DFT results

Formula & Symmetry & System & Functional & Remark & Highest zone-center phonon frequency [cm⁻¹] \\
\hline
rhombohedral La2Ir3Ge & R-3m & - & DFT-r2SCAN & without LO-TO splitting & 213 \\
LiIn2BiI6 & R3 & - & DFT-HSE06 & without LO-TO splitting & 163 \\
tetragonal Sc2ZnAl & P4/mmm & +3% (110) biaxial strain & DFT-PBEsol & without LO-TO splitting & 266 \\
trigonal CdZn2Se3 & P3m1 & P = 3 GPa & PET-OMAD-S (machine-learned potential) & without LO-TO splitting & 241 \\
cubic Cr3Si & Fm-3m & fixed Co3Si cell & DFT-PBEsol & without LO-TO splitting & 440 \\
orthorhombic GaAl2As3 & C222 & - & DFT (LDA) & without LO-TO splitting & 383 \\
tetragonal TiZn2Si & P4/mmm & -1% (001) biaxial strain & HSEsol & without LO-TO splitting & 363 \\
orthorhombic Sr6SiGeO2 & Imm2 & - & DFT-r2SCAN & without LO-TO splitting & 351 \\